Simulation summary

Q: What does MACE-MPA-0 (machine-learned potential) give for the (110) facet of Sc₂Ta₂GaAs in F222 (4.5 Å film)?
A: The surface energy is 1.28 J/m².

Task: estimate the PET-OMat-S (machine-learned potential) result for the (001) facet of RuCoSi₂ in P2₁ (4.6 Å film).
Answer: surface energy 1.95 J/m²